HSE06 gives As at the Ga site near the In<sub>0.5</sub>Ga<sub>0.5</sub>As(110) interface with Al<sub>2</sub>O<sub>3</sub> on top (interface 2, lower (110) surface of In<sub>0.5</sub>Ga<sub>0.5</sub>As adjoining Al<sub>2</sub>O<sub>3</sub>: site 0.9 Å within In<sub>0.5</sub>Ga<sub>0.5</sub>As, bonded to 3 As + 1 O) (remark: one site in one model; shallow levels aren't counted) a stable charge across the gap of In0.5Ga0.5As of 0.00 e.